Computed values

Calculations on the reaction IrCp(CO)2* → Ir(CO)2* + (Cp)* on Ir(211) with RPBE//rev-vdW-DF2 (remark: this method puts whole depositions too far uphill; a pose with a barely broken bond is lower) yield an energy change of the surface reaction, each species adsorbed on its own of -1.05 eV.

Calculations on the reaction Hf(NO3)4 → HfN4O12* (with its ring open) at a full inhibitor layer of acetylacetone (enol) (bound by Hacac → C5H7O2* + ½ H2; 2.7 per nm²), less one molecule per cell, on clean Cu(111) (1.48 nm² supercell) with r²SCAN+rVV10 (remark: not checked against measurements) yield a reaction energy from the separated reactants to the adsorbed products of -3.59 eV.

With rev-vdW-DF2, we obtain for the reaction Ru(EtCp)2* + O* → Ru(cyclo[C(CH2CH2)CHCHCHCH])(EtCp)* + OH* on Ru(10-11) (remark: this method puts whole depositions too far uphill) an energy change of the surface reaction, each species adsorbed on its own of -1.96 eV.

With RPBE//rev-vdW-DF2, we obtain for SiHCl<sub>2</sub>_ads → SiHCl_ads + Cl_ads on silicon-terminated tetragonal MoSi<sub>2</sub>(112) (remark: not checked against measurements) an energy change of the surface reaction, each species adsorbed on its own of -0.24 eV.

With r²SCAN+rVV10//rev-vdW-DF2, we obtain for NH* dissociation to H* and N* on HfN(100) with mixed Hf/N termination (remark: not checked against measurements; the program warned about an electronic state) an energy change of the surface reaction, each species adsorbed on its own of 0.78 eV.

Calculations on scission of surface-bound CCHCHCHC(C)CC into surface-bound CCHCHCHCC and C2 on Mo(321) with RPBE//rev-vdW-DF2 (remark: not checked against measurements) yield an energy change of the surface reaction, each species adsorbed on its own of -0.87 eV.

Calculations on the reaction MoO2Cl2 → MoO2Cl* + Cl* on bare amorphous HfO2 (1.19 nm² cell) with HSE06-D3(BJ)//r²SCAN+rVV10 (remark: not checked against measurements; one patch of a glass that a learned potential made; the path is probably at a poor site) yield a reaction energy from the separated reactants to the adsorbed products of -3.00 eV.

With r²SCAN+rVV10, we obtain for the reaction Ru(C6H6)(chd·H)* + H2 → RuH(C6H6)* + chd·H2 on amorphous Si3N4 with 4.3 NH2 and 4.3 NH per nm², carrying the product of N-H* + Ru(C6H6)(chd) → N-Ru(C6H6)(chd·H)* (1.16 nm² cell) (remark: not checked against measurements; its edge-sharing tetrahedra may be unusually reactive; one patch of a glass that a learned potential made; other bonds change too; the precursor's own reaction is doubtful; the slab has a lower form) a reaction energy from the separated reactants to the adsorbed products of -0.47 eV, an overall reaction energy, separated reactants to separated products of 1.66 eV and an E<sub>des</sub> of the gaseous product of 2.12 eV.

Calculations on the reaction Al(acac)(CH3)* → Al(acac)* + CH3* on Rh(111) (acac: acetylacetonate) with rev-vdW-DF2 (remark: this method puts whole depositions too far uphill) yield an energy change of the surface reaction, each species adsorbed on its own of 0.34 eV.

With rev-vdW-DF2, we obtain for the elementary step SiCl<sub>3</sub>OC(CH<sub>3</sub>)(CHC(CH<sub>3</sub>)(O))* → SiCl<sub>2</sub>OC(CH<sub>3</sub>)(CHC(CH<sub>3</sub>)(O))* + Cl* over the Co/Si-terminated CoSi(100) slab (remark: not checked against measurements; a lower, chelated state may have been missed) an energy change of the surface reaction, each species adsorbed on its own of -1.19 eV.

Calculations on the reaction Si-O + HF → Si-F + H-O of one molecule with one Si-O bond in Al<sub>2</sub>SiO<sub>5</sub> in the amorphous state (mean from a sample of 3 typical bonds) with rev-vdW-DF2 on r²SCAN+rVV10 geometries (remark: the same calculation in r2SCAN+rVV10 missed its lab check on reaction energies; a learned potential made the glass; the search is unsure in glasses with a metal; at some sites it includes a lasting rearrangement of the glass) yield an overall reaction energy from the free gas molecule and guest-free glass to the product (negative if downhill) of 0.13 eV.

Calculations on the surface reaction Ta(CH<sub>3</sub>CH(CH<sub>2</sub>)CH<sub>3</sub>)(CH<sub>3</sub>)<sub>3</sub>Cl(ads) → Ta(CH<sub>3</sub>C(CH<sub>2</sub>)CH<sub>3</sub>)(CH<sub>3</sub>)<sub>3</sub>Cl(ads) + H(ads) on Al-terminated Al<sub>3</sub>Ta(110) with RPBE//rev-vdW-DF2 (remark: this method puts whole depositions too far uphill) yield an energy change of the surface reaction, each species adsorbed on its own of 0.83 eV.

With RPBE//rev-vdW-DF2, we obtain for the reaction Si2H6* + F* → SiH3SiH2* + HF* on Si-terminated C54-TiSi2(111) (remark: not checked against measurements) an energy change of the surface reaction, each species adsorbed on its own of 0.73 eV.

Calculations on the reaction MoCl5 → MoCl4* + Cl* (dissociative adsorption) on clean Co(0001) (0.84 nm² surface cell) with r²SCAN+rVV10 (remark: not checked against measurements) yield an overall reaction energy, from the separated reactants to the product of -4.97 eV and an energy of the product at the best site found, relative to the separated reactants of -5.34 eV.

Calculations on the reaction O-[C6H11]* + MoCl5 → O-MoCl4* + [C6H11]Cl at a full inhibitor layer of 3-hexyne (bound by hexyne + H* → C6H11*; 2.7 per nm²), less one molecule per cell, on amorphous MoO3 with 4.1 OH per nm² (a model of molybdenum's native oxide) (1.46 nm² cell) with r²SCAN+rVV10 (remark: not checked against measurements; a structure isn't fully relaxed; one patch of a glass that a learned potential made) yield a reaction energy from the separated reactants to the adsorbed products of 0.14 eV.

Calculations on the reaction Ti(N(CH3)2)2(NH2)* + H* → Ti(N(CH3)2)(NH2)* + HN(CH3)2* on N/Ti-terminated TiN(100) with RPBE//rev-vdW-DF2 (remark: this method puts whole depositions too far uphill) yield an energy change of the surface reaction, each species adsorbed on its own of 0.03 eV.

Calculations on the reaction [C2H3O2]* + Ru(tmm)(CO)3 → [C2H3O2]Ru(tmm)(CO)2* + CO (Ru(tmm)(CO)3 = tricarbonyl(trimethylenemethane)ruthenium) at a full inhibitor layer of acetic acid (bound by AcOH + OH* → C2H3O2* + H2O; 3.9 per nm²), less one molecule per cell, on a-Ta<sub>2</sub>O<sub>5</sub> (4.7 OH/nm²) (1.27 nm² supercell) with ωB97M-V//r²SCAN+rVV10 (remark: not checked against measurements; one patch of a glass that a learned potential made; the slab has a lower form) yield a reaction energy from the separated reactants to the adsorbed products of 0.08 eV and an overall reaction energy, separated reactants to separated products of 0.32 eV.

Calculations on the reaction SiH2* → Si* + H2(g) (elimination from an adsorbed fragment; the group's H leaves with one of its own H atoms) bridging the two atoms of one dimer (Ge and Ge) on otherwise adsorbate-free Si(001)-(2×1) capped by one monolayer of Ge (2.36 nm² surface cell) with r²SCAN+rVV10 (remark: not checked against measurements) yield a reaction energy to the separated products of 1.53 eV, a reaction energy to the adsorbed products, before desorption of 1.46 eV and a desorption energy of the gas-phase product of 0.07 eV.

Calculations on H atom transfer from adsorbed Ta(CH<sub>3</sub>)<sub>2</sub> to the Si-terminated TaSi<sub>2</sub>(10-12) surface, leaving Ta(CH<sub>2</sub>)(CH<sub>3</sub>)* with optB88-vdW//rev-vdW-DF2 (remark: this method puts whole depositions too far uphill) yield an energy change of the surface reaction, each species adsorbed on its own of -0.37 eV.

With r²SCAN+rVV10//rev-vdW-DF2, we obtain for H atom transfer from adsorbed CH<sub>3</sub>C(CH<sub>2</sub>)NH<sub>2</sub> to the Si-terminated NiSi<sub>2</sub>(111) surface, leaving CH<sub>2</sub>C(CH<sub>2</sub>)NH<sub>2</sub>* (remark: not checked against measurements) an energy change of the surface reaction, each species adsorbed on its own of -0.41 eV.

Calculations on the reaction AlH3F* + WOF3* → WHOF3* + AlH2F* on W(110) with r²SCAN+rVV10//rev-vdW-DF2 (remark: this method puts whole depositions too far uphill) yield an energy change of the surface reaction, each species adsorbed on its own of 0.74 eV.

With r²SCAN+rVV10//rev-vdW-DF2, we obtain for SiBr<sub>4</sub>_ads → SiBr<sub>3</sub>_ads + Br_ads on silicon-terminated tetragonal WSi<sub>2</sub>(112) (remark: not checked against measurements) an energy change of the surface reaction, each species adsorbed on its own of -1.83 eV.

Calculations on the reaction In (adatom) + Ge (top layer) → In (top layer) + Ge (adatom) (an adatom's exchange into the top layer) on clean Ge-terminated Si(001)-(2×1) (2.36 nm² surface cell) with r²SCAN+rVV10 (remark: not checked against measurements) yield an E<sub>rxn</sub> of 1.10 eV and a reaction energy to the product at the most stable site found of 0.85 eV.

Calculations on Mo(NH)(CO)<sub>3</sub>* → MoN(CO)<sub>3</sub>* + H* on the Mo/N-terminated β-Mo<sub>2</sub>N(001) surface with optB88-vdW//rev-vdW-DF2 (remark: this method puts whole depositions too far uphill) yield an energy change of the surface reaction, each species adsorbed on its own of 0.28 eV.

Calculations on the reaction SiO* → O* + Si* on Al/Sc-terminated Al3Sc(111) with rev-vdW-DF2 (remark: not checked against measurements) yield an energy change of the surface reaction, each species adsorbed on its own of -1.28 eV.

Calculations on OH* + * → H* + O* on Ni(111), with * a surface site with optB88-vdW//rev-vdW-DF2 (remark: not checked against measurements) yield an energy change of the surface reaction, each species adsorbed on its own of -0.19 eV.

Calculations on the reaction cyclo[CH(SiH3)CHCHCHCH]* → (Cp)* + SiH3* on Sc/Si-terminated ScSi(010) (axes c < a < b) with r²SCAN+rVV10//rev-vdW-DF2 (remark: not checked against measurements; the program warned about an electronic state) yield an energy change of the surface reaction, each species adsorbed on its own of -0.84 eV.

With RPBE//rev-vdW-DF2, we obtain for the reaction SiHCH2CHCH2* → SiCH2CHCH2* + H* on Si-terminated CoSi2(111) (remark: not checked against measurements) an energy change of the surface reaction, each species adsorbed on its own of -0.57 eV.

With r²SCAN+rVV10, we obtain for the reaction aniline → NHPh* + H* (by N-H scission, opening one of the surface's Si-O bonds) on a-SiO<sub>2</sub> (4.1 OH/nm²) (1.45 nm² supercell) (remark: not checked against measurements; one patch of a glass that a learned potential made; the slab has a lower form) a reaction energy from the separated reactants to the adsorbed products of -0.46 eV.

Calculations on the elementary reaction *Al(acac)I2 → *Al(acac)I + *I over Al/Ni-terminated NiAl(110) (acac: acetylacetonate) with rev-vdW-DF2 (remark: this method puts whole depositions too far uphill) yield an energy change of the surface reaction, each species adsorbed on its own of -0.93 eV.

With rev-vdW-DF2, we obtain for MoO(OH)(ads) → MoO(ads) + OH(ads) on Mo<sub>3</sub>Si(110) with Si termination (remark: this method puts whole depositions too far uphill) an energy change of the surface reaction, each species adsorbed on its own of 0.48 eV.

Calculations on the reaction N-H* + SiH3Me → N-SiH2Me* + H2 (SiH3Me = methylsilane) on amorphous Si<sub>2</sub>N<sub>2</sub>O (1.7 NH<sub>2</sub>/nm², 3.4 OH/nm², 3.4 NH/nm²) (1.18 nm² supercell) with HSE06-D3(BJ)//r²SCAN+rVV10 (remark: not checked against measurements; its edge-sharing tetrahedra may be unusually reactive; one patch of a glass that a learned potential made; the slab has a lower form) yield a reaction energy from the separated reactants to the adsorbed products of -0.62 eV, an overall reaction energy, separated reactants to separated products of -0.55 eV and an E<sub>des</sub> of the gaseous product of 0.06 eV.